First-principles data

Formula  Symmetry  Case  Theory  Theoretical E$_{gap}$ [eV]
Sc$_{2}$HfPd$_{3}$Ge$_{3}$ (110)  Amm2  7.3 Å film  DFT-HSE06  0.00